Compound, Symmetry, System, Theory, Result
rhombohedral ZnIn₅, R32, -, PBEsol, N(E) within ~0.2 eV of EF 0.448 states/eV per atom
L10 ZnPt, -, cell parameters taken from FePt, LDA, N(E) within ~0.2 eV of EF 0.248 states/eV per atom; mean magnitude of the group velocity on the Fermi surface 11.69 10⁵ m/s
tetragonal CuCrTe₂, P4̄m2, cell parameters taken from CuAsTe₂, PBEsol, N(E) within ~0.2 eV of EF 0.493 states/eV per atom; mean magnitude of the group velocity on the Fermi surface 3.380 10⁵ m/s; spin polarization ratio near the Fermi energy 86.48 %; largest single-site spin moment (m_max) 3.282 μ_B
tetragonal AgSe₃, P4/mmm, -, r2SCAN+D3(BJ), N(E) within ~0.2 eV of EF 0.415 states/eV per atom; mean magnitude of the group velocity on the Fermi surface 11.12 10⁵ m/s
hexagonal ZnSiN₂, P6̄m2, -, PBE+D3(BJ), N(E) within ~0.2 eV of EF 0.273 states/eV per atom; mean magnitude of the group velocity on the Fermi surface 5.099 10⁵ m/s
monoclinic NbNiGe₂Si₂, C2, at 5 GPa, WC, N(E) within ~0.2 eV of EF 0.680 states/eV per atom
Ti3HfCN3, R3m, -, PBEsol, N(E) within ~0.2 eV of EF 0.342 states/eV per atom
trigonal NbWSe₃Te, P3m1, (0001) in-plane biaxial strain of +2%, RPBE, N(E) within ~0.2 eV of EF 0.514 states/eV per atom
tetragonal Sr₂SnNbO₆, P4/mmm, -, PBE, N(E) within ~0.2 eV of EF 0.302 states/eV per atom; shear modulus (VRH average) 73.80 GPa; E_VRH 181.2 GPa; elastic stiffness constant C11 238.9 GPa; elastic stiffness constant C12 30.55 GPa; elastic stiffness constant C13 54.86 GPa
HfZrN2, P-3m1, "+1.5% uniaxial strain along [11-20], other dimensions held", LDA, N(E) within ~0.2 eV of EF 0.272 states/eV per atom; total energy per atom referenced to zero strain 4.084 meV atom⁻¹; tension-positive uniaxial stress 7.938 GPa
rhombohedral Mo₂Zr₂C₃N, R3̄m, -, PBEsol, N(E) within ~0.2 eV of EF 0.371 states/eV per atom
orthorhombic Mg₃Cu₅, C222, +2% [001] uniaxial strain, PBEsol, N(E) within ~0.2 eV of EF 0.310 states/eV per atom; total energy per atom referenced to zero strain 1.140 meV atom⁻¹; tension-positive uniaxial stress 1.518 GPa
CuZr, Pm-3m, -, PBE, N(E) within ~0.2 eV of EF 1.331 states/eV per atom; mean magnitude of the group velocity on the Fermi surface 3.050 10⁵ m/s
orthorhombic ZrMo₃Si₂Ge₂, Pmm2, at 12 GPa, PBEsol, N(E) within ~0.2 eV of EF 0.484 states/eV per atom
monoclinic HfNiGeSi, Pm, cell parameters taken from TiNiGeSi, PBE, N(E) within ~0.2 eV of EF 0.498 states/eV per atom
V₂Te₂P, -, sheet, PBEsol, N(E) within ~0.2 eV of EF 0.601 states/eV per atom
monoclinic MoFeAl₆, C2/m, (100) in-plane biaxial strain of -2.4%, PBEsol, N(E) within ~0.2 eV of EF 0.546 states/eV per atom; total energy per atom referenced to zero strain 16.21 meV atom⁻¹; average in-plane stress (tensile positive) -7.889 GPa
orthorhombic ZrHfSiGe, Pmm2, -, LDA, N(E) within ~0.2 eV of EF 0.376 states/eV per atom
TaWZr2Si4, Pmmm, at 2.5 GPa, RPBE, N(E) within ~0.2 eV of EF 0.558 states/eV per atom
tetragonal TaVC₂, P4/mmm, -, PBEsol, N(E) within ~0.2 eV of EF 0.512 states/eV per atom; mean magnitude of the group velocity on the Fermi surface 5.144 10⁵ m/s
hexagonal VReSe₄, P6̄m2, -, vdW-DF2, N(E) within ~0.2 eV of EF 0.707 states/eV per atom; spin polarization ratio near the Fermi energy -19.10 %; largest single-site spin moment (m_max) 0.795 μ_B
WMoN2, P-6m2, +2% biaxial strain in the (0001) plane, BLYP, N(E) within ~0.2 eV of EF 0.619 states/eV per atom; mean magnitude of the group velocity on the Fermi surface 5.448 10⁵ m/s; total energy per atom referenced to zero strain 13.82 meV atom⁻¹; average in-plane stress (tensile positive) 10.62 GPa
monoclinic Ag₂AuIn₃Sn₂, Pm, -, PBE, N(E) within ~0.2 eV of EF 0.352 states/eV per atom
Ga-II, I4̄3d, +0.8% [111] uniaxial strain, r2SCAN, N(E) within ~0.2 eV of EF 0.375 states/eV per atom; total energy per atom referenced to zero strain -0.192 meV atom⁻¹; tension-positive uniaxial stress 0.317 GPa